Simulation summary

PBE run on K2PtS2 in Immm, (010) surface, 6.9 Å film finished: electron affinity = 2.48 eV
AM05 run on Li2NbBiO6(11-20) surface in R-3, thickness t = 10.5 Å finished: electron affinity = 6.27 eV
PBE+D3(BJ) run on InGaSbBi(11-20) surface in R3m, thickness t = 4.5 Å finished: electron affinity = 3.71 eV
LDA run on yttria(0001) surface in R-3c, thickness t = 7.6 Å finished: electron affinity = 1.09 eV [measured: Y2O3 (Ia-3): electron affinity = 1.84 eV]
PBEsol run on tungsten disulfide, two-dimensional structure finished: electron affinity = 3.70 eV
HSE06 run on aluminum monoxycarbide(010) surface in Ima2, thickness t = 7.8 Å finished: electron affinity = 3.30 eV
LDA run on gallium niobate(100) surface in C2/m, thickness t = 6.0 Å finished: electron affinity = 4.28 eV
PBE+D3(BJ) run on SbGaSe2Te in Cm, sheet, 1 layer (remark: doubtful) finished: electron affinity = 4.29 eV
PBE+D3(BJ) run on SnPtSe4 in P2/m, sheet, 1 layer finished: electron affinity = 4.64 eV
LDA run on NaAgClBr in R3m, (11-20) surface, 6.1 Å film finished: electron affinity = 2.83 eV
PBEsol+D3 run on Cd2SiO4 in Pbam, (010) surface, 4.9 Å film finished: electron affinity = 4.40 eV
HSEsol run on Y2GaInN4(11-20) surface in R-3m, thickness t = 6.7 Å finished: electron affinity = 2.52 eV
PBE run on Sr3GaN3(0001) surface in P63/m, thickness t = 8.1 Å finished: electron affinity = 2.65 eV
PBE run on CdZn3O4 in P3m1, (11-20) surface, 5.0 Å film finished: electron affinity = 4.60 eV
PBEsol run on BeGeAs2(11-20) surface in R3m, thickness t = 7.6 Å finished: electron affinity = 4.78 eV
r2SCAN run on Pb2STe in R-3m, (11-20) surface, 4.4 Å film finished: electron affinity = 3.19 eV
PBEsol run on Sn3Ge3SeS2Te3(010) surface in Cm, thickness t = 6.2 Å finished: electron affinity = 4.08 eV
SCAN run on yttrium orthoaluminate(11-20) surface in R-3c, thickness t = 10.6 Å finished: electron affinity = 2.21 eV
PBE run on TiGeO4 in Cmmm, (010) surface, 9.6 Å film finished: electron affinity = 6.67 eV
PBEsol run on Cd2SSe(11-20) surface in P3m1, thickness t = 4.3 Å finished: electron affinity = 3.69 eV
PBE+D3(BJ) run on Al2TeSe in R3m, two-dimensional structure, 1 monolayer (remark: doubtful) finished: electron affinity = 3.61 eV
PBE run on BiSbSe3, two-dimensional structure finished: electron affinity = 5.01 eV
HSE06@PBE run on zinc-blende tin carbide(110) surface, slab thickness 7.1 Å, H-passivated finished: electron affinity = 2.11 eV
SCAN run on InTe in P-6m2, sheet, 1 layer finished: electron affinity = 3.81 eV